Calculated properties

- monoclinic YNbF6 (space group Pm, #6): r²SCAN cell volume per atom 14.8 A^3/atom
- La2PdS5 (space group P21/c): r2SCAN+rVV10 ρ_calc 5.19 g/cm³, energy above the convex hull of competing phases 49 meV/atom, atomization energy per atom 5.24 eV atom⁻¹
- hexagonal IrGe (space group P6_3/mmc, #194): r²SCAN shear elastic modulus 77 GPa, E 206 GPa
- rhombohedral ordered In0.25Ga0.75Te2Cl3 (space group R32, #155): HSE06 calculated energy gap 1.98 eV
- monoclinic BiNbO3(O2) (space group P2_1/m, #11): r2SCAN+rVV10 cell volume per atom 12.6 A^3/atom
- triclinic BeB9O13(OH)3 (space group P1, #1): r²SCAN cell volume per atom 6.9 A^3/atom
- rhombohedral aluminum monotelluride (space group R3m, #160): HSE06 calculated Eg^dir 2.52 eV
- Rh32Be15Si17 (space group Im-3m): r²SCAN cell volume per atom 11.6 A^3/atom
- orthorhombic Nb3NiSi2 (space group Pmc2_1, #26): r²SCAN E_form -0.68 eV atom⁻¹
- Li6Mg6GaAlP8 (space group P-42m): r2SCANh calculated band gap including spin-orbit coupling 2.55 eV, ρ_calc 2.16 g/cm³, energy above the convex hull of competing phases 18 meV/atom
- W3Ru3Cd (space group P-6m2): r²SCAN (remark: the magnetic order is undecided) magnetic moment per atom 0.07 μB per atom
- tetragonal CrNb5WO4 (space group P4/mmm, #123): r²SCAN ρ_calc 8.76 g/cm³, energy above the convex hull of competing phases 150 meV/atom, atomization energy per atom 6.47 eV atom⁻¹, total DOS at the Fermi energy 0.41 per eV per atom
- monoclinic YSbSe4 (space group P2_1/m, #11): r2SCAN+rVV10 ρ_calc 5.24 g/cm³, energy above the convex hull of competing phases 77 meV/atom, atomization energy per atom 3.96 eV atom⁻¹
- hexagonal Ca5Bi3 (space group P6_3/mcm, #193): r2SCAN+rVV10 cell volume per atom 32.0 A^3/atom
- tetragonal Fe4Al3 (space group I4/mmm, #139): r²SCAN B0 141 GPa
- monoclinic Nb2InSn (space group C2/m, #12): r²SCAN cell volume per atom 20.5 A^3/atom
- orthorhombic Ag2InSbO6 (space group Pnnn, #48): r2SCAN+rVV10 (remark: the magnetic order is undecided) highest magnetic moment on any atom 0.47 μ_B, magnetization 0.10 T, E(lowest non-FM order) − E(FM) 0.0 meV per magnetic atom
- orthorhombic Cs2TlNbSe4 (space group P2_12_12_1, #19): HSEsol E_form -1.07 eV atom⁻¹
- triclinic ZnNbF6 (space group P-1, #2): r2SCAN+rVV10 cell volume per atom 12.9 A^3/atom
- trigonal MgNi2Bi (space group P3, #143): r2SCAN+rVV10 (remark: the magnetic order is undecided) highest magnetic moment on any atom 0.75 μ_B, magnetization 0.10 T, Fermi-level spin polarization magnitude 31 %, E(lowest non-FM order) − E(FM) 0.0 meV per magnetic atom
- orthorhombic MgSc2TaS6 (space group F222, #22): r2SCAN+rVV10 magnetic moment per atom 0.00 μB per atom
- monoclinic KBa2RuNb2O9 (space group P2/m, #10): r²SCAN highest magnetic moment on any atom 0.60 μ_B, magnetization 0.00 T, Fermi-level spin polarization magnitude 0.00 %, E(lowest non-FM order) − E(FM) -5.7 meV per magnetic atom
- Au2S (space group Pn-3m), no spin: r2SCAN+rVV10 ρ_calc 9.77 g/cm³, atomization energy per atom 3.60 eV atom⁻¹ [lab value: Au2S (cubic, Pn-3m): density 11 g/cm³ (298 K)]
- monoclinic BaNi2TiO6 (space group C2/m, #12): r2SCAN+U (remark: the magnetic order is undecided) highest magnetic moment on any atom 1.69 μ_B, E(lowest non-FM order) − E(FM) -47 meV per magnetic atom